First-principles data

crystal & system & functional & remark & average length of the stretching bonds [Å] \\
\hline
α-cristobalite SiO$_{2}$(101) surface with 4.9 single silanol groups per nm² & band of the symmetric N-C stretch of CH3 bonded to N (one mode per cell) at the reacting site after the step O-H* + SiMe2(NMe2)2 → O-SiMe2(NMe2)* + HNMe2, 1.6 nm² cell & rev-vdW-DF2 & the product may have lower forms & 1.475 \\